Simulation summary

HCOOH(ad) on an Ir(111) slab preloaded with 3.1 acac ligands per nm², 1.61 nm² cell, acac: acetylacetonate | rev-vdW-DF2 (remark: the layer rearranges into a lower form than its reference; the layer has a lower arrangement that the search missed; the search may have missed a lower arrangement of the layer) | longest O–C bond in the adsorbed species: 1.32 Å | C–H bond length in the adsorbate: 1.11 Å | O–H bond length in the adsorbate: 1.02 Å